Computed values

HSE predicts that a neutral S vacancy (site 2 of 4) in TiMoS2Se2 [Pm] (24-atom cell, from the pure elements) (remark: doubtful: it includes the strain energy of another functional's geometry) has a defect formation energy of 3.57 eV.
PET-OMat-S+D3(BJ) (machine-learned potential) predicts that CdI2-type silicon disulfide [P-3m1, trigonal] has a shear modulus (Hill average) of 29.61 GPa, a Young's modulus (Hill average) of 74.46 GPa, an elastic constant C11 of 186.8 GPa, an elastic constant C12 of 42.41 GPa, an elastic constant C13 of 19.95 GPa and an elastic constant C33 of 42.02 GPa.